Simulation summary

formula & system & functional & remark & result \\
\hline
gallium zinc oxide (amorphous, 2 Ga per 1 Zn) & Zn atom (bonded to 4 O; 2.96 Å from the defect) at interstitial H (charge -1; as H on metal; nearest metals Ga at 1.6 Å, Zn at 2.5 Å, Zn at 3.0 Å, Zn at 3.1 Å and Zn at 3.2 Å) & LAK on r2SCAN geometries & such values missed their lab check; a learned potential made the glass; usually not the lowest form at this charge & electric quadrupole interaction constant C_Q(⁶⁷Zn) 24.0 MHz \\
indium zinc oxide (amorphous, 2 In per 1 Zn) & Zn atom (bonded to 5 O at 1.98 to 2.40 Å), defect-free, quenched sample 4 & r²SCAN & such values missed their lab check; a learned potential made the glass & electric quadrupole interaction constant C_Q(⁶⁷Zn) -16.7 MHz; EFG tensor asymmetry 0.73 \\
amorphous In-Zn oxide (In:Zn = 1:1) & Zn atom (bonded to 4 O at 1.90 to 2.06 Å) (the highest in coupling of 3 such), defect-free, quenched sample 6 & HSE06 on r2SCAN geometries & such values missed their lab check; a learned potential made the glass & electric quadrupole interaction constant C_Q(⁶⁷Zn) 30.8 MHz \\
amorphous Ga-Zn oxide (Ga:Zn = 1:2) & Zn atom (neighbours O at 1.92, 1.95 and 2.06 Å; H at 1.59 Å; nearest metal Zn at 2.82 Å; 1.59 Å from the defect) at interstitial H (charge -1; as H on metal; nearest metals Zn at 1.6 Å, Zn at 1.7 Å, Ga at 2.5 Å, Zn at 2.9 Å and Zn at 2.9 Å) & LAK on r2SCAN geometries & such values missed their lab check; a learned potential made the glass; usually not the lowest form at this charge; includes a lasting rearrangement of the glass & electric quadrupole interaction constant C_Q(⁶⁷Zn) -21.5 MHz; EFG tensor asymmetry 0.47 \\
amorphous In-Zn oxide (In:Zn = 1:3) & Zn atom (bonded to 4 O; 2.32 Å from the defect) at interstitial H (charge +1; as a hydroxyl; nearest metals Zn at 2.3 Å, Zn at 2.4 Å, In at 2.6 Å, In at 2.8 Å and In at 2.9 Å) & LAK on r2SCAN geometries & such values missed their lab check; a learned potential made the glass & electric quadrupole interaction constant C_Q(⁶⁷Zn) 17.7 MHz \\
indium zinc oxide (amorphous, 1 In per 2 Zn) & Zn atom (bonded to 4 O; 3.15 Å from the defect) at an O vacancy with one H 2.5 Å away (charge -1; as H on metal; the missing O was bonded to 1 In and 3 Zn; the metals nearest to the vacant site are In at 1.6 Å, Zn at 1.8 Å, Zn at 1.8 Å, Zn at 2.1 Å and In at 3.4 Å) & r²SCAN & such values missed their lab check; a learned potential made the glass; it may ionize in a larger cell; metals trap two of the electrons, and in HSE06 such forms are almost never as stable as charge +1 & electric quadrupole interaction constant C_Q(⁶⁷Zn) 16.1 MHz; EFG tensor asymmetry 0.33 \\
gallium zinc oxide (amorphous, 1 Ga per 1 Zn) & Zn atom (bonded to 4 O; 3.89 Å from the defect) at an O vacancy (charge +2; the missing O was bonded to 2 Ga and 2 Zn; nearest metals Ga at 2.2 Å, Zn at 2.4 Å, Zn at 2.5 Å, Ga at 2.6 Å and Ga at 3.2 Å) & HSE06 on r2SCAN geometries & such values missed their lab check; a learned potential made the glass; the sign means little, as η is near 1 & electric quadrupole interaction constant C_Q(⁶⁷Zn) -22.4 MHz \\
amorphous phase of In-Ga-Zn-O with 2:1:3 cation stoichiometry & Zn atom (bonded to 4 O at 1.90 to 2.05 Å), defect-free, quenched sample 7 & HSE06 on r2SCAN geometries & such values missed their lab check; a learned potential made the glass & electric quadrupole interaction constant C_Q(⁶⁷Zn) -19.6 MHz \\